Calculated properties

| crystal | system | functional | remark | kinetic isotope effect on the forward rate, hydrogen over deuterium (at 125 °C) | kinetic isotope effect on the forward rate, hydrogen over deuterium (at 400 °C) | kinetic isotope effect on the reverse rate, hydrogen over deuterium (at 125 °C) | kinetic isotope effect on the reverse rate, hydrogen over deuterium (at 400 °C) |
|---|---|---|---|---|---|---|---|
| near-interface trivalent silicon (two Si back bonds, one O back bond), HfO$_{2}$/SiO$_{2}$ bilayer on Si(001) | 0.6 Å into the Si from interface 1, the upper (001) face of Si against SiO2, total charge 0, reaction: Si-H + HF → Si-F + H2 | r2SCAN + harmonic transition-state theory | one path at one site in one model; only H's modes are counted; no tunnelling; not checked against measurements | 2.1 | 1.7 | 1.3 | 1.6 |
| Si₂Ge≡Si• defect at the SiO$_{2}$/Si$_{0.5}$Ge$_{0.5}$(001) interface, Si$_{0.5}$Ge$_{0.5}$ pseudomorphic to Si | 0.8 Å into the Si0.5Ge0.5 from interface 2, total charge 0, reaction: Si• + H2O → Si-OH + H | r2SCAN + harmonic transition-state theory | one path at one site in one model; the released atom ends up bonded, not free; only H's modes are counted; no tunnelling; not checked against measurements | 7.0 | 3.2 | 2.6 | 1.9 |
| Si dangling bond backed by three Si atoms near the interface of SiO$_{2}$ on Si$_{0.75}$Ge$_{0.25}$(001) under strain to Si | 0.8 Å into the Si0.75Ge0.25 from interface 2, total charge 0, reaction: Si• + HCl → Si-Cl + H | r2SCAN + harmonic transition-state theory | one path at one site in one model; the released atom ends up bonded, not free; only H's modes are counted; no tunnelling; not checked against measurements | 3.3 | 2.1 | 2.2 | 1.7 |
| a regular Al-O bond near the interface of amorphous Al2O3 on amorphous SiO2 | 0.6 Å into the amorphous Al2O3 from interface 1, total charge 0, reaction: Al-O + H2 → Al-H + H-O | r2SCAN + harmonic transition-state theory | one path at one site in one model; only H's modes are counted, with one too many at the saddle; no tunnelling; not checked against measurements | 1.2 | 1.3 | 2.0 | 1.4 |